Compound, System, Method, Remark, Result
Si on the Ru sublattice at the Σ7 (321)[1̄11] symmetric tilt GB of CsCl-ordered RuAl, "solute on the Ru site 1.2 Å away from the interface plane, boundary area of 1.00 nm² per solute atom", r2SCAN, not checked against measurements, impurity segregation energy with respect to a substitutional lattice site in bulk RuAl (negative if bound) -0.79 eV
baddeleyite-type hafnium oxide, "Mg replacing Hf complexed with H at an interstitial site (Mg_Hf–Hᵢ), N↑ − N↓ equivalent to 1 μB at q = -2 and 0 μB at q = -3, higher-lying local minimum at q = -2", HISS, one charge is never the lowest (negative U); the pair isn't bound at some charges; one vibration describes it poorly; the host also self-traps holes; such values missed their lab check, emission linewidth at 0 K for hole capture by the -3 charge state 0.51 eV
bare Rh(111), "surface Rh atom (bonded to 9 Rh, and to W of the adsorbate; 0.1 Å above the adsorbate-free surface's top heavy atom; one of 2 alike) beside the adsorbed product of the step WCl4* → WCl3* + Cl* (earlier: WCl5 dissociates at its bond to Cl), coverage 1.01 per nm²", r2SCAN on r2SCAN+rVV10 geometries, the product may have lower forms, "Rh Bader charge (ground state) -0.20 e; Q_Bader of Rh (final state, incl. core-hole charge) -0.29 e; spread of the Rh 3d5/2 initial-state shifts across like atoms (highest minus lowest) 0.29 eV"
amorphous In-Ga-Zn oxide (In:Ga:Zn = 1:3:6), "Ga atom (bonded to 4 O at 1.83 to 1.94 Å), defect-free, quenched sample 8", r2SCAN with semicore states, such values missed their lab check; a learned potential made the glass, ⁷¹Ga quadrupolar coupling constant C_Q -11.9 MHz